AuCrSe$_4$ (P2/m), neutral gold-on-selenium antisite defect (next to 2 Cr and 1 Se), 24-site supercell, all Δμ = 0 relative to the elemental phases / BEEF-vdW (remark: doubtful: it includes the strain energy of another functional's geometry) / formation energy: 1.06 eV
InY$_2$La (I$\bar{4}$m2) / MACE-MPA-0 (machine-learned potential) / elastic constant C44: 30.72 GPa / Poisson's ratio (Hill average): 0.246 / longitudinal speed of sound in a polycrystal: 3.565 km/s / transverse speed of sound in a polycrystal: 2.068 km/s / elastic Debye temperature: 219.8 K